Within PBEsol on r2SCAN geometries, dissolved In in RuAl (space group Pm-3m) (rich limits set by the pure elements or spontaneous vacancies, ignoring other compounds) (remark: the same calculation in r2SCAN missed its lab check; this route is in doubt) is found to have an equilibrium activation energy for diffusion by the Ru vacancy mechanism, relative to its most stable site (Ru-rich limit) of 4.43 eV, an equilibrium activation energy for diffusion by the Al vacancy mechanism, relative to its most stable site (Ru-rich limit) of 5.58 eV, an equilibrium activation energy for diffusion by the Ru vacancy mechanism, relative to its most stable site (Al-rich limit) of 2.82 eV and an equilibrium activation energy for diffusion by the Al vacancy mechanism, relative to its most stable site (Al-rich limit) of 8.98 eV.

Within optB86b-vdW on r2SCAN geometries, dissolved Os in Ru2Al3 (space group I4/mmm) (rich limits set by the pure elements or spontaneous vacancies, ignoring other compounds) (remark: the same calculation in r2SCAN missed its lab check; this route is in doubt) is found to have an equilibrium activation energy for diffusion by the Ru vacancy mechanism, relative to its most stable site (Ru-rich limit) of 5.32 eV, an equilibrium activation energy for diffusion by the Al vacancy mechanism, relative to its most stable site (Ru-rich limit) of 3.19 eV, an equilibrium activation energy for diffusion by the Ru vacancy mechanism, relative to its most stable site (Al-rich limit) of 3.65 eV and an equilibrium activation energy for diffusion by the Al vacancy mechanism, relative to its most stable site (Al-rich limit) of 7.09 eV.

Within RPBE on r2SCAN geometries, Fe solute in TiRu (space group Pm3̄m) (rich limits set by the pure elements or spontaneous vacancies, ignoring other compounds) (remark: the same calculation in r2SCAN missed its lab check; this route is in doubt) is found to have an equilibrium activation energy for diffusion by the Ru vacancy mechanism, relative to its most stable site (Ru-rich limit) of 6.98 eV, an equilibrium activation energy for diffusion by the Ti vacancy mechanism, relative to its most stable site (Ru-rich limit) of 4.48 eV, an equilibrium activation energy for diffusion by the Ru vacancy mechanism, relative to its most stable site (Ti-rich limit) of 4.91 eV and an equilibrium activation energy for diffusion by the Ti vacancy mechanism, relative to its most stable site (Ti-rich limit) of 8.34 eV.